{"compound": "amorphous In-Ga-Zn oxide (In:Ga:Zn = 1:2:1)", "system": "O atom (bonded to 2 In and 1 Ga; to 3 In without the defect; 2.54 Å from the defect) at an O vacancy holding one H (charge -1; as H on metal; the missing O was bonded to 1 In and 2 Ga; nearest metals Ga at 1.9 Å, Ga at 1.9 Å, Zn at 3.0 Å, Ga at 3.1 Å and Ga at 3.2 Å)", "method": "DFT-r2SCAN", "remark": "such values missed their lab check; a learned potential made the glass; it may ionize in a larger cell; metals trap two of the electrons, and in HSE06 such forms are almost never as stable as charge +1; includes a lasting rearrangement of the glass", "quadrupole coupling C_Q of ¹⁷O [MHz]": -5.89, "field-gradient asymmetry η": 0.83}
{"compound": "amorphous In-Ga-Zn oxide (In:Ga:Zn = 4:1:1)", "system": "12 Ga atoms, defect-free, quenched sample 7", "method": "DFT-r2SCAN", "remark": "not checked against measurements; a learned potential made the glass", "mean initial-state Ga 1s binding-energy shift (of the 9 bonded to 4 O, relative to the mean of all) [eV]": -0.05, "mean initial-state Ga 1s binding-energy shift (of the 3 bonded to 5 O, relative to the mean of all) [eV]": 0.15}
{"compound": "amorphous 3:2:1 indium-gallium-zinc oxide", "system": "O atom (neighbours Ga at 1.81 Å (which has 4 O), Zn at 2.00 Å (4 O), In at 2.08 Å (5 O); 2.46 Å from the defect) at an O vacancy (charge +2; the missing O was bonded to 1 In, 1 Ga and 1 Zn; nearest metals In at 2.2 Å, Ga at 2.5 Å, Zn at 2.7 Å, Zn at 2.7 Å and In at 3.5 Å)", "method": "HSE06 ΔSCF on r²SCAN geometries", "remark": "not checked against measurements; a learned potential made the glass; without the cell's charged background, about 0.2 eV higher per unit of positive charge", "core-level O 1s binding-energy shift (relative to its element's mean in the defect-free film) [eV]": 0.43}
{"compound": "aqueous cleavage of the Si-O bond of Si(OH)2-O in the ring Si(OH)2O(SiH2O)4 (a cluster model of SiO2) by HF with H3PO4", "system": "microsolvated by 3 additional H2O, c(preassociated etchant) = 1 mol/L, associative path", "method": "ωB97M-V/C-PCM//B3LYP-D4", "remark": "this method missed its lab check; in ωB97M-V/SMD it lies below a neighboring minimum, so is no barrier from that side", "Gibbs energy of the second transition state relative to the separated reactants (H transfer, 25 °C) [kJ/mol]": 26.6}